Calculated properties

B3 Ga1 Ta3 (Imm2)
functional: DFT (PBEsol)
V/N: 12 Å³/atom

Ca1 O2 Sr1 (R-3m)
functional: SCAN0
calculated Eg: 6.0 eV